DFT results

An In atom occupying a Pb lattice site (In_{Pb}) in MgPbF6 (R-3, no. 148) (1 in 4) was studied in PBEsol, where its ΔE_sub equals 0.75 eV. Within r2SCAN, a Pd atom occupying an Al lattice site (Pd_{Al}) in A15 triniobium aluminide (Pm-3n, no. 223) (1 in 16) is found to have a ΔE_sub of -0.12 eV. S substituting for Te in MgPd7As2Te2 (I4/mmm) (1 in 4) was studied in r2SCAN, where its ΔE_sub equals 0.63 eV. Within HSE06, Ir substituting for Bi in rhombohedral Bi2Se3 (R-3m) (1 in 14) (remark: doubtful: it includes the strain energy of another functional's geometry) is found to have a ΔE_sub of 0.66 eV.